Simulation summary

Task: estimate the MACE-MPA-0 (machine-learned potential) result for orthorhombic GdYCuO4 (gadolinium yttrium copper oxide) (space group Cmcm).
Answer: volume per atom 13 Å³ per atom

Task: estimate the DFT-HSE06 result for a (001) thin film of Au-Ag compound AuAg4 (around 10 Å thick, {100} surface in the parent cubic setting, substitutional Li on the outermost Ag sites).
Answer: calculated energy band gap 0.0 eV

Task: estimate the DFT-PBEsol result for a neutral S vacancy in KCuS (space group P63/mmc) (24-atom cell, from the pure elements).
Answer: E_f 3.6 eV

Q: What does DFT-HSE06 give for astatine-site iodine (I_At) in monoclinic CaHOAt (space group C2/m) (1/8 substitution)?
A: The calculated widest gap in the density of states around E_F is 3.703 eV and the calculated E_gap (HOMO-LUMO) is 3.703 eV.

Task: estimate the PET-OMat-S (machine-learned potential) result for cubic Zr-Ir compound Zr3Ir (space group Pm-3n).
Answer: E_form -0.5 eV atom⁻¹

Q: What does DFT-HSE06 give for tetragonal Zr-Fe compound Zr3Fe (space group P4/mmm)?
A: The calculated energy band gap is 0.0 eV.

Task: estimate the DFT (LDA) result for rhombohedral Cu2TeBr6 (space group R-3) (remark: doubtful: it includes the strain energy of another functional's geometry).
Answer: E_form -0.5 eV atom⁻¹

Q: What does DFT-PBEsol give for a neutral Si interstitial in La6SiP2S3 (space group C2/m) (36-atom cell, from the pure elements) (remark: doubtful: it relaxed to a cell whose proportions differ from the given one's by over 8%)?
A: The E_f is 1.0 eV.

Q: What does DFT-r2SCAN give for tetragonal Hf-Rh-Ni-Zn compound HfRhNiZn (space group I-4m2)?
A: The E_form is -0.6 eV atom⁻¹.

Q: What does DFT-PBEsol give for silicon-site zinc (Zn_Si) in cubic strontium metasilicate (SrSiO3) (space group Pm-3m) (1/8 substitution) (remark: doubtful)?
A: The total spin moment per cell is 0.196 μ_B and the largest single-site spin moment (m_max) is 0.010 μ_B.

Task: estimate the MACE-MPA-0 (machine-learned potential) result for trigonal Ba2Sr2Ir2O9 (barium strontium iridium oxide) (space group P-3m1).
Answer: shear modulus (VRH average) 40.64 GPa, VRH Young's modulus 103.3 GPa, elastic modulus C11 129.7 GPa, elastic modulus C12 50.97 GPa, elastic modulus C13 50.85 GPa and elastic modulus C33 115.0 GPa

Q: What does DFT (LDA) give for HfTiNi2Ge4 (space group P4mm)?
A: The density of electronic states g(E) within roughly 0.4 eV on either side of the Fermi level is 0.669 states/eV per atom.

Q: What does r²SCAN+SOC give for the (11-20) facet of rhombohedral Cu-In-Sn compound CuInSn (space group R-3m) (8.9 Å thick film)?
A: The vacuum work function is 4.3 eV.

Q: What does r²SCAN+D3(BJ) give for sulfur-site antimony (Sb_S) (site 2 of 4) in hexagonal Ta2WMoS8 (tantalum tungsten molybdenum sulfide) (space group P-6m2) (with 12.5% antimony)?
A: The density of electronic states g(E) within roughly 0.4 eV on either side of the Fermi level is 0.469 states/eV per atom.

Q: What does DFT-r2SCAN give for the (10-10) facet of hexagonal TaMoSi (tantalum molybdenum silicide) (space group P-62m) (17.9 Å thick film)?
A: The calculated energy band gap is 0.0 eV.

Task: estimate the DFT-HSE06 result for the (010) surface of CuSbSe (space group Pnma) (6.1 Å film).
Answer: calculated minimum direct energy gap 1.165 eV

Task: estimate the MS0 result for the (101) surface of PrFe2Si2 (space group I4/mmm) (3.6 Å film).
Answer: net spin moment 0.3 μ_B/atom

Task: estimate the DFT-PBEsol result for a neutral palladium antisite on the aluminum site (Pd_Al) in tetragonal Pd-In-Al compound Pd4In3Al (space group P4/mmm) (32-atom supercell).
Answer: density of electronic states g(E) within roughly 0.4 eV on either side of the Fermi level 0.366 states/eV per atom

Task: estimate the DFT-r2SCAN result for As substituting for Se (next to 5 Ba and 1 Ca) in Ba3CaSe4 (space group Cmmm) (1 in 16).
Answer: total spin moment per cell 1 μ_B

Q: What does DFT-r2SCAN give for the (100) surface of PtSnS (space group Pca21) (15.3 Å film)?
A: The surface energy σ is 1.1 J m⁻².

Task: estimate the MACE-MPA-0 (machine-learned potential) result for rhombohedral Ru-Rh-Co compound Ru3Rh3Co (space group R3m).
Answer: volume per atom 14 Å³ per atom

Q: What does DFT-HSE06 give for the (100) facet of tetragonal YCo2Ge2 (yttrium cobalt germanide) (space group I4/mmm) (7.8 Å thick film)?
A: The vacuum work function is 4.3 eV.

Task: estimate the MS0 result for a neutral selenium antisite on the platinum site (Se_Pt) (site 2 of 2) in trigonal TiPt3Se8 (titanium platinum selenide) (space group P-3m1) (36 atoms per supercell, pure elements as reference) (remark: doubtful: it includes the strain energy of another functional's geometry).
Answer: E_f 2.2 eV

Q: What does MACE-MPA-0 (machine-learned potential) give for trigonal HfTi3Bi2P2 (hafnium titanium bismuth phosphide) (space group P3m1)?
A: The lowest zone-center optical phonon frequency (negative if imaginary) is 63.25 1/cm.

Q: What does PET-OMat-S (machine-learned potential) give for a neutral antimony vacancy defect (Vac_Sb) in tetragonal Ti5GaSb2 (titanium gallium antimonide) (space group I4/mcm) (32 atoms per supercell, pure elements as reference)?
A: The E_f is 3.6 eV.

Q: What does DFT-HSE06 give for cubic U-Ni-Sn compound UNi2Sn (space group Fm-3m) (remark: doubtful: a missing or small moment may come from starting with too little spin, or none)?
A: The density of electronic states g(E) within roughly 0.4 eV on either side of the Fermi level is 0.464 states/eV per atom.

Q: What does DFT-PBEsol give for monoclinic MgCd7Se4Te4 (space group Cm) (close dopant pair) (remark: doubtful: the cells may differ in a second way, such as a distortion that only some of them made, so their differences needn't come from the stated change)?
A: The pair interaction energy (negative = attractive) is -0.245 eV.

Q: What does DFT-r2SCAN give for a substitutional antimony dopant (Sb_Au) in bcc gold (1/32 substitution)?
A: The density of electronic states g(E) within roughly 0.4 eV on either side of the Fermi level is 0.288 states/eV per atom.

Q: What does OFR2 give for magnesium-site silver (Ag_Mg) (site 4 of 7) in orthorhombic Mg-Y-Sn compound Mg14YSn (space group Amm2) (1/42 substitution) (remark: doubtful: it includes the strain energy of another functional's geometry)?
A: The substitution energy is -0.3 eV.

Task: estimate the vdW-DF-cx result for C54 RuAl2.
Answer: calculated E_gap (HOMO-LUMO) 0.097 eV

Q: What does DFT-HSE06 give for the (100) surface of BaMgBiF (space group P4/nmm) (9.3 Å film)?
A: The IP is 3.4 eV.

Q: What does r²SCAN+SOC give for a neutral palladium vacancy defect (Vac_Pd) in trigonal Y-Pt-Pd-In compound Y3PtPd2In3 (space group P31m) (27 atoms per supercell, pure elements as reference) (remark: doubtful: it includes the strain energy of another functional's geometry)?
A: The E_f is 2.2 eV.